Simulation summary

Ca2Ir4ZnGe3 [P-4m2] by PET-OMAD-S (machine-learned potential) → formation energy per atom -0.6 eV/atom
Cd₄ZnSTe₄ [R3m] by r2SCAN → formation energy per atom -0.6 eV/atom
intermetallic Mn₅RuFe₄ [P4/mmm] by SevenNet-l3i5 (machine-learned potential) (remark: doubtful: it relaxed to a cell whose proportions differ from the given one's by over 8%) → formation energy per atom 0.1 eV/atom
intermetallic ReFe [Pmma] by RPA@r²SCAN (remark: doubtful: it includes the strain energy of another functional's geometry) → formation energy per atom 0.0 eV/atom
ScBi₂AlGaN₅ [Cm] by LDA → formation energy per atom -0.5 eV/atom
intermetallic PdNi₄ [C2/m] by RPA@PBEsol (remark: doubtful: it includes the strain energy of another functional's geometry) → formation energy per atom 0.0 eV/atom
CaSr₂RhO₅ (calcium strontium rhodium oxide) [Immm] by PBEsol → formation energy per atom -2.2 eV/atom
Gd4PdO7 [C2/m] by SevenNet-0 (machine-learned potential) → formation energy per atom -3.0 eV/atom
Au2AlGaO4 [R-3m] by N12 → formation energy per atom -1.5 eV/atom
ZrTi₃Bi₂P₂ (zirconium titanium bismuth phosphide) [P3m1] by LDA → formation energy per atom -0.9 eV/atom
intermetallic YbPd₅Al₂ [I4/mmm] by r2SCAN → formation energy per atom -1.0 eV/atom
Cd₄SSe₂Te [I-4m2] by PBEsol → formation energy per atom -0.4 eV/atom